First-principles data

Calculations on IrLi3N (Pm-3m) with SevenNet-0 (machine-learned potential) yield a bulk modulus of 37 GPa.